Formula	Symmetry	System	Method	Remark	Result
SnSi2CGe2	Imm2	(100) surface, 7.7 Å film	WC	doubtful: it includes the strain energy of another functional's geometry	E_surf 1.22 J m-2
RbH2CdOI3	No. 9	-	DFT-LDA	-	calculated electronic band gap 2.46 eV
potarite (PdHg)	-	(110) surface, 12.7 Å thick film	DFT (PBE)	-	E_vac − E_F 4.41 eV
Nb2SSe3	P-6m2	neutral Se vacancy (site 2 of 3), 36-atom cell	PBE+D3(BJ)	doubtful	mean density of states in a window of roughly ±0.4 eV centred on E_F 0.690 states/eV per atom
WMoTe4	No. 187	substitutional Bi on the Te site (next to 3 W), 1 out of 16	rVV10	-	unit-cell edge length a 3.590 angstrom; unit cell dimension c 14.31 angstrom; mean dopant–neighbour distance over the 3 closest atoms 2.918 angstrom; ΔV/V (per-atom volumes) -0.002 %
beta-Sn3N4	No. 176	(10-10) surface, 7.6 Å thick film	HSE06 hybrid DFT	-	EA 6.01 eV
NiZnAl2	No. 11	(100) surface, 6.2 Å thick film	BLYP	doubtful: it includes the strain energy of another functional's geometry	E_surf 0.79 J m-2
Be3Ni	I4/mmm	(100) surface, 4.7 Å film	PET-OMat-S (machine-learned potential)	-	E_surf 2.29 J m-2
BiSeI	Pnma	(010) surface, 4.2 Å film	DFT (PBEsol)	-	E_surf 0.24 J m-2
TiMo3N4	No. 164	substitutional S on the N site (next to 3 Mo and 3 Ti), 25% S-doped	r2SCAN meta-GGA	-	mean density of states in a window of roughly ±0.4 eV centred on E_F 0.481 states/eV per atom
PdAuSn8	No. 21	(010) surface, 17.7 Å thick film	RPBE	-	E_vac − E_F 3.86 eV
FePd	No. 166	substitutional Cr on the Fe site, 1 out of 16	DFT (PBE)	-	ΔE_sub 0.89 eV